DFT results

Task: estimate the transition-state theory on rev-vdW-DF2//r²SCAN+rVV10 result for the reaction O-H* + Hf(NMe2)4 → O-Hf(NMe2)3* + HNMe2 (Hf(NMe2)4 = tetrakis(dimethylamido)hafnium) at a full inhibitor layer of butylphosphonic acid (bound by BuPO3H2 + OH* → PC4H10O3* + H2O; 3.4 per nm²) on a-SiO₂ (4.1 OH/nm²) (1.45 nm² cell, gas at 10 Pa) (remark: not checked against measurements; from a constrained structure, not a true saddle; one patch of a glass that a learned potential made; the final products' energy is unknown; the slab has a lower form; with estimated vibrations).
Answer: log10 of the net rate per site in s⁻¹ at 150 °C, ignoring competing reactions -57.1, log10 of the net rate per site in s⁻¹ at 250 °C, ignoring competing reactions -47.3 and log10 of the net rate per site in s⁻¹ at 350 °C, ignoring competing reactions -40.5

Q: What does transition-state theory on optB88-vdW//r²SCAN+rVV10 give for the reaction C4H7O* → C3H7* + CO* at a full inhibitor layer of butanal (bound by butanal → C4H7O* + H*; 3.8 per nm²) on pristine C54-TiSi₂(001) (1.57 nm² cell) (remark: r2SCAN+rVV10 missed its lab check on layers' densities and losses; the product can fall back, so it assumes a further step that takes 1 s; the products may lie far above their lowest places; the slab has a lower form)?
A: The log10 of the net rate per site in s⁻¹ at 150 °C, ignoring competing reactions is -14.7, the log10 of the net rate per site in s⁻¹ at 250 °C, ignoring competing reactions is -11.9, the log10 of the net rate per site in s⁻¹ at 350 °C, ignoring competing reactions is -10.0 and the log10 of the net rate per site in s⁻¹ at 450 °C, ignoring competing reactions is -8.6.

Task: estimate the transition-state theory on optB88-vdW//r²SCAN+rVV10 result for the reaction O-H* + Mo(NMe2)4 → O-Mo(NMe2)3* + HNMe2 (Mo(NMe2)4 = tetrakis(dimethylamido)molybdenum) on Cu₂O(100) surface bearing 5.6 bridging OH groups per nm², representing the native oxide of copper (1.43 nm² cell, gas at 10 Pa) (remark: r2SCAN+rVV10 missed its lab check on sticking probabilities).
Answer: log10 of the net rate per site in s⁻¹ at 150 °C, ignoring competing reactions 4.1, log10 of the net rate per site in s⁻¹ at 250 °C, ignoring competing reactions 3.4, log10 of the net rate per site in s⁻¹ at 350 °C, ignoring competing reactions 2.4 and log10 of the net rate per site in s⁻¹ at 450 °C, ignoring competing reactions 1.6

Task: estimate the transition-state theory on rev-vdW-DF2//r²SCAN+rVV10 result for the reaction Hf(NMe2)4 → C8H23HfN4* + H* (by C-H scission; Hf(NMe2)4 = tetrakis(dimethylamido)hafnium) at a full inhibitor layer of diethyl sulfide (bound by Et2S → C4H9S* + ½ H2; 2.7 per nm²) on bare Cu(111) surface (1.48 nm² cell, gas at 10 Pa) (remark: not checked against measurements; a product has no bond to the surface, and might desorb; assumes that the H is carried off; the inhibitors move aside, over an unknown barrier; with estimated vibrations).
Answer: log10 of the net rate per site in s⁻¹ at 150 °C, ignoring competing reactions -18.6, log10 of the net rate per site in s⁻¹ at 250 °C, ignoring competing reactions -16.1 and log10 of the net rate per site in s⁻¹ at 350 °C, ignoring competing reactions -14.4

Task: estimate the transition-state theory on ωB97M-V//r²SCAN+rVV10 result for the reaction N-H* + RuCp2 → N-Ru(C5H5)* + CpH (RuCp2 = bis(cyclopentadienyl)ruthenium) at a full inhibitor layer of acetylacetone (enol) (bound by Hacac + NH2* → C5H7O2* + NH3; 3.4 per nm²) on amorphous Si₃N₄ surface with 4.3 NH₂ nm⁻² and 4.3 NH nm⁻² (1.16 nm² cell, gas at 10 Pa) (remark: not checked against measurements; from a constrained structure, not a true saddle; its edge-sharing tetrahedra may be unusually reactive; one patch of a glass that a learned potential made; the final products' energy is unknown; the slab has a lower form; with estimated vibrations).
Answer: log10 of the net rate per site in s⁻¹ at 150 °C, ignoring competing reactions -69.8, log10 of the net rate per site in s⁻¹ at 250 °C, ignoring competing reactions -56.5 and log10 of the net rate per site in s⁻¹ at 350 °C, ignoring competing reactions -47.5

Q: What does transition-state theory on r²SCAN+rVV10 give for the reaction O-H* + Hf(NMe2)4 → O-Hf(NMe2)3* + HNMe2 (Hf(NMe2)4 = tetrakis(dimethylamido)hafnium) at a full inhibitor layer of acetic acid (bound by AcOH + OH* → C2H3O2* + H2O; 5.4 per nm²), less one molecule per cell, on a-Al₂O₃ (7.2 OH/nm²) (1.11 nm² cell, gas at 10 Pa) (remark: not checked against measurements; from a constrained structure, not a true saddle; one patch of a glass that a learned potential made; the reference layer relaxed to a lower form; the slab has a lower form; with estimated vibrations)?
A: The log10 of the net rate per site in s⁻¹ at 150 °C, ignoring competing reactions is -20.2, the log10 of the net rate per site in s⁻¹ at 250 °C, ignoring competing reactions is -17.5 and the log10 of the net rate per site in s⁻¹ at 350 °C, ignoring competing reactions is -15.6.

Task: estimate the transition-state theory on r²SCAN+rVV10 result for the reaction aniline → C6H7N(H)* (in which the surface's O-H bond parts, with what it took from the surface in brackets) on a-WO₃ with 4.1 OH/nm² (W native oxide model) (1.46 nm² cell, gas at 10 Pa) (remark: this method missed its lab check on sticking probabilities; no saddle was found; one patch of a glass that a learned potential made; the product can fall back, so it assumes a further step that takes 1 s).
Answer: log10 of the net rate per site in s⁻¹ at 150 °C, ignoring competing reactions 0.5, log10 of the net rate per site in s⁻¹ at 250 °C, ignoring competing reactions -2.2, log10 of the net rate per site in s⁻¹ at 350 °C, ignoring competing reactions -4.1 and log10 of the net rate per site in s⁻¹ at 450 °C, ignoring competing reactions -5.4

Task: estimate the transition-state theory on r²SCAN+rVV10 result for the reaction Hf(OtBu)4 → C16H35HfO4* + H* (by C-H scission; Hf(OtBu)4 = tetrakis(tert-butoxo)hafnium) at a full inhibitor layer of 3-hexyne (bound by hexyne → C6H9* + ½ H2; 3.4 per nm²), less one molecule per cell, on bare W(110) surface (1.48 nm² cell, gas at 10 Pa) (remark: not checked against measurements; an unconfirmed saddle; assumes that the H is carried off; with estimated vibrations).
Answer: log10 of the net rate per site in s⁻¹ at 150 °C, ignoring competing reactions -4.9, log10 of the net rate per site in s⁻¹ at 250 °C, ignoring competing reactions -5.4 and log10 of the net rate per site in s⁻¹ at 350 °C, ignoring competing reactions -5.7

Q: What does transition-state theory on rev-vdW-DF2//r²SCAN+rVV10 give for the reaction O-H* + HfCl4 → O-HfCl3* + HCl at a full inhibitor layer of aniline (bound by aniline + OH* → C6H6N* + H2O; 2.7 per nm²) on a-TiO₂ (4.1 OH/nm²) (1.46 nm² cell, gas at 10 Pa) (remark: not checked against measurements; from a constrained structure, not a true saddle; one patch of a glass that a learned potential made; with estimated vibrations)?
A: The log10 of the net rate per site in s⁻¹ at 350 °C, ignoring competing reactions is 4.1.

Q: What does transition-state theory on r²SCAN+rVV10 give for the reaction Ru(PhEt)(Et-chd) → Ru(PhEt)* + Et-chd* (Ru(PhEt)(Et-chd) = (1-ethyl-1,4-cyclohexadiene)(ethylbenzene)ruthenium) at a full inhibitor layer of ethanol (bound by EtOH → C2H5O* + ½ H2; 6.7 per nm²), less one molecule per cell, on clean (100) surface of TiN (1.78 nm² cell, gas at 10 Pa) (remark: not checked against measurements; from a constrained structure, not a true saddle; its electronic state is in doubt; the final products' energy is unknown; with estimated vibrations)?
A: The log10 of the net rate per site in s⁻¹ at 150 °C, ignoring competing reactions is -54.2, the log10 of the net rate per site in s⁻¹ at 250 °C, ignoring competing reactions is -44.1 and the log10 of the net rate per site in s⁻¹ at 350 °C, ignoring competing reactions is -37.2.

Q: What does transition-state theory on r²SCAN+rVV10 give for the reaction MoOCl4 → MoOCl3* + Cl* at a full inhibitor layer of (dimethylamino)trimethylsilane (bound by SiMe3(NMe2) → SiC5H14N* + ½ H2; 2.0 per nm²) on bare Mo(110) (1.54 nm² cell, gas at 10 Pa) (remark: not checked against measurements; an upper limit; the inhibitors move aside, over an unknown barrier; with estimated vibrations)?
A: The log10 of the net rate per site in s⁻¹ at 250 °C, ignoring competing reactions is 4.2, the log10 of the net rate per site in s⁻¹ at 400 °C, ignoring competing reactions is 4.1 and the log10 of the net rate per site in s⁻¹ at 550 °C, ignoring competing reactions is 4.1.

Q: What does transition-state theory on optB88-vdW//r²SCAN+rVV10 give for the reaction [C4H9O3P]H* + HfCl4 → [C4H9O3P]HfCl3* + HCl at a full inhibitor layer of butylphosphonic acid (bound by BuPO3H2 + OH* → PC4H10O3* + H2O; 3.4 per nm²), less one molecule per cell, on OH-terminated a-MoO₃ (4.1 OH/nm²) as a model for molybdenum native oxide (1.46 nm² cell, gas at 10 Pa) (remark: not checked against measurements; a structure isn't fully relaxed; from a constrained structure, not a true saddle; one patch of a glass that a learned potential made; the reference layer relaxed to a lower form; with estimated vibrations)?
A: The log10 of the net rate per site in s⁻¹ at 150 °C, ignoring competing reactions is 4.1, the log10 of the net rate per site in s⁻¹ at 250 °C, ignoring competing reactions is 4.1 and the log10 of the net rate per site in s⁻¹ at 350 °C, ignoring competing reactions is 4.1.

Task: estimate the transition-state theory on HSE06-D3(BJ)//r²SCAN+rVV10 result for the reaction O-H* + Ru(EtCp)2 → O-Ru(EtCp)* + EtCpH (Ru(EtCp)2 = bis(ethylcyclopentadienyl)ruthenium) at a full inhibitor layer of 3-hexyne (bound by hexyne + H* → C6H11*; 2.5 per nm²), less one molecule per cell, on amorphous HfO2 with 6.7 OH per nm² (1.19 nm² cell, gas at 10 Pa) (remark: not checked against measurements; crowded by its periodic images; from a constrained structure, not a true saddle; one patch of a glass that a learned potential made; with estimated vibrations).
Answer: log10 of the net rate per site in s⁻¹ at 150 °C, ignoring competing reactions -21.6, log10 of the net rate per site in s⁻¹ at 250 °C, ignoring competing reactions -17.8 and log10 of the net rate per site in s⁻¹ at 350 °C, ignoring competing reactions -15.2

Task: estimate the transition-state theory on rev-vdW-DF2//r²SCAN+rVV10 result for the reaction [C6H17N2Si]* + Ru(PhEt)(Et-chd) → [C6H17N2Si]Ru(PhEt)* + Et-chd (Ru(PhEt)(Et-chd) = (1-ethyl-1,4-cyclohexadiene)(ethylbenzene)ruthenium) at a full inhibitor layer of bis(dimethylamino)dimethylsilane (bound by SiMe2(NMe2)2 → SiC6H17N2* + ½ H2; 1.9 per nm²) on bare Ru(0001) (1.57 nm² cell, gas at 10 Pa) (remark: not checked against measurements; from a constrained structure, not a true saddle; the separated products may be too high; with estimated vibrations).
Answer: log10 of the net rate per site in s⁻¹ at 150 °C, ignoring competing reactions -27.4, log10 of the net rate per site in s⁻¹ at 250 °C, ignoring competing reactions -22.2 and log10 of the net rate per site in s⁻¹ at 350 °C, ignoring competing reactions -18.6

Q: What does transition-state theory on r²SCAN+rVV10 give for the reaction C6H6N* + H* → aniline at a full inhibitor layer of aniline (bound by aniline + OH* → C6H6N* + H2O; 4.3 per nm²) on a-InGaZnO₄ (6.9 OH/nm²) (1.16 nm² cell) (remark: this method missed its lab check on layers' densities and losses; one patch of a glass that a learned potential made; the loss may only thin the layer; the slab has a lower form)?
A: The log10 of the net rate per site in s⁻¹ at 150 °C, ignoring competing reactions is -3.4, the log10 of the net rate per site in s⁻¹ at 250 °C, ignoring competing reactions is -0.2, the log10 of the net rate per site in s⁻¹ at 350 °C, ignoring competing reactions is 2.0 and the log10 of the net rate per site in s⁻¹ at 450 °C, ignoring competing reactions is 3.6.

Task: estimate the transition-state theory on r²SCAN+rVV10 result for the reaction [C5H7O2]* + MoCl5 → Cl* + [C5H7O2]MoCl4* at a full inhibitor layer of acetylacetone (enol) (bound by Hacac + OH* → C5H7O2* + H2O; 3.1 per nm²) on amorphous Ta2O5 with 4.7 OH per nm² (1.27 nm² cell, gas at 10 Pa) (remark: not checked against measurements; a higher saddle may lie on the way; an unconfirmed saddle; in the adsorbed product the ligand only bridges to the surface; one patch of a glass that a learned potential made; the product can fall back, so it assumes a further step that takes 1 s; the slab has a lower form; with estimated vibrations).
Answer: log10 of the net rate per site in s⁻¹ at 250 °C, ignoring competing reactions -8.7, log10 of the net rate per site in s⁻¹ at 400 °C, ignoring competing reactions -9.7 and log10 of the net rate per site in s⁻¹ at 550 °C, ignoring competing reactions -10.3

Q: What does transition-state theory on ωB97M-V//r²SCAN+rVV10 give for the reaction O-H* + Zr(NMe2)4 → O-Zr(NMe2)3* + HNMe2 (Zr(NMe2)4 = tetrakis(dimethylamido)zirconium) at a full inhibitor layer of (dimethylamino)trimethylsilane (bound by SiMe3(NMe2) + H* → SiC3H9* + C2H7N; 3.0 per nm²), less one molecule per cell, on hydroxylated monoclinic ZrO₂(1̄11) facet bearing 4.5 bridging OH groups per square nanometer (1.33 nm² cell, gas at 10 Pa) (remark: not checked against measurements; a higher saddle may lie on the way; an unconfirmed saddle; with estimated vibrations)?
A: The log10 of the net rate per site in s⁻¹ at 150 °C, ignoring competing reactions is 3.7, the log10 of the net rate per site in s⁻¹ at 250 °C, ignoring competing reactions is 1.9 and the log10 of the net rate per site in s⁻¹ at 350 °C, ignoring competing reactions is 0.6.

Q: What does transition-state theory on HSE06-D3(BJ)//r²SCAN+rVV10 give for the reaction Si2H6 → SiH2(SiH3)* + H* (opening one of the surface's Si-Si bonds) on Si(100)-(2×1), with one H on each dimer atom (1.18 nm² cell, gas at 10 Pa) (remark: r2SCAN+rVV10 missed its lab check on sticking probabilities; with estimated vibrations)?
A: The log10 of the net rate per site in s⁻¹ at 150 °C, ignoring competing reactions is -19.7, the log10 of the net rate per site in s⁻¹ at 250 °C, ignoring competing reactions is -15.6, the log10 of the net rate per site in s⁻¹ at 350 °C, ignoring competing reactions is -12.9 and the log10 of the net rate per site in s⁻¹ at 450 °C, ignoring competing reactions is -10.8.

Task: estimate the transition-state theory on rev-vdW-DF2//r²SCAN+rVV10 result for the reaction BuPO3H2 → O2P(OH)Bu* + H* (by O-H scission; BuPO3H2 = butylphosphonic acid) on disordered RuO₂ adlayer on Ru(0001) with surface OH coverage of 3.8 per nm² (model of native RuOx on Ru) (1.57 nm² cell, gas at 10 Pa) (remark: this method missed its lab check on sticking probabilities; a lower path may exist; a lower, reacted state exists; a structure isn't fully relaxed; its electronic state is in doubt; one patch of a glass that a learned potential made; the product can fall back, so it assumes a further step that takes 1 s).
Answer: log10 of the net rate per site in s⁻¹ at 150 °C, ignoring competing reactions -1.8, log10 of the net rate per site in s⁻¹ at 250 °C, ignoring competing reactions -1.9, log10 of the net rate per site in s⁻¹ at 350 °C, ignoring competing reactions -4.2 and log10 of the net rate per site in s⁻¹ at 450 °C, ignoring competing reactions -6.0

Q: What does transition-state theory on optB88-vdW//r²SCAN+rVV10 give for the reaction Ge-H* + SiH4 → Ge-SiH3* + H2 on Si₀.₅Ge₀.₅(100)-(2×1):H (1 H per dimer atom) (1.22 nm² cell, gas at 10 Pa) (remark: r2SCAN+rVV10 missed its lab check on sticking probabilities; one random arrangement of the alloy)?
A: The log10 of the net rate per site in s⁻¹ at 150 °C, ignoring competing reactions is -17.1, the log10 of the net rate per site in s⁻¹ at 250 °C, ignoring competing reactions is -13.3, the log10 of the net rate per site in s⁻¹ at 350 °C, ignoring competing reactions is -10.8 and the log10 of the net rate per site in s⁻¹ at 450 °C, ignoring competing reactions is -8.9.

Task: estimate the transition-state theory on rev-vdW-DF2//r²SCAN+rVV10 result for the reaction Ru(tmm)(CO)3 → C7H5O3Ru* + H* (by C-H scission, and then H2O leaves to the gas; Ru(tmm)(CO)3 = tricarbonyl(trimethylenemethane)ruthenium) at a full inhibitor layer of acetylacetone (enol) (bound by Hacac + OH* → C5H7O2* + H2O; 2.8 per nm²) on wurtzite CoO(0001) with 5.7 bridging OH per nm² (a model of cobalt's native oxide) (1.40 nm² cell, gas at 10 Pa) (remark: not checked against measurements; this method nearly closes the oxide's gap; with estimated vibrations).
Answer: log10 of the net rate per site in s⁻¹ at 150 °C, ignoring competing reactions -23.1, log10 of the net rate per site in s⁻¹ at 250 °C, ignoring competing reactions -18.1 and log10 of the net rate per site in s⁻¹ at 350 °C, ignoring competing reactions -14.8